Calculated properties

According to DFT (PBE), the FeMoP(100) surface (No. 62) (11.7 Å film) (remark: doubtful) has a workfunction of 4.84 eV.

According to AM05, the δ-TiN(001) surface (4.3 Å film) has a workfunction of 2.42 eV. Experimentally, TiN (Fm-3m) has a work function of 3.74 eV (approximate value).